Computed values

The neutral point defect La(Zn) in CaLa2Zn (Immm) (36-atom cell) was studied in DFT (PBEsol), where its mean outward shift of the defect site's first shell of neighbours equals 0.132 Å and its largest shift of a host atom equals 0.299 Å.